Q: What does r2SCAN+rVV10 give for strontium mercury telluride (Sr$_{2}$Hg$_{2}$Te) (R$\bar{3}$m, no. 166)?
A: The mass density is 7.30 g/cc, the decomposition energy (negative if stable) is 94 meV per atom, the cohesive energy per atom is 2.64 eV atom⁻¹ and the density of states at the Fermi energy is 0.38 per eV per atom.

Q: What does r2SCAN+rVV10 give for Nb1 O5 Pd1 Sb1 (Pm, no. 6)?
A: The electron Fröhlich coupling constant α is 1.26, the Fröhlich polaron binding energy for electrons is 81.6 meV, the Fröhlich coupling constant for holes is 2.45, the Fröhlich polaron binding energy for holes is 152.8 meV, the mode-averaged longitudinal polar-optical phonon energy is 61 meV and the total (electronic + ionic) dielectric constant used for polaron modeling is 17.0.

Q: What does r2SCAN+rVV10 give for In1 Mg1 O4 P1 (R$\bar{3}$, no. 148)?
A: The mass density is 3.82 g/cc, the decomposition energy (negative if stable) is 101 meV per atom and the cohesive energy per atom is 5.13 eV atom⁻¹.

Q: What does r2SCAN, from the optical spectrum give for intermetallic CaPt$_{2}$Ga$_{2}$ (I4/mmm, no. 139)?
A: The plasma frequency of the conduction electrons is 6.17 eV.

Task: estimate the DFT-r2SCAN result for γ-KNO$_{3}$.
Answer: high-frequency dielectric constant ε$_{∞}$ (r2SCAN) 2.17

Task: estimate the DFT-r2SCAN result for ordered SrMg$_{1.5}$Hg$_{0.5}$ (R$\bar{3}$m, no. 166).
Answer: formation energy from the elements -0.23 eV atom⁻¹

Task: estimate the r2SCAN+rVV10 result for barium nitride (Ba$_{2}$N$_{3}$) (P$\bar{1}$, no. 2).
Answer: mass density 4.61 g/cc and cohesive energy per atom 4.47 eV atom⁻¹

Q: What does DFT-HSE06 give for Bi1 La1 O2 S1 (P3m1, no. 156)?
A: The computed energy gap is 3.49 eV.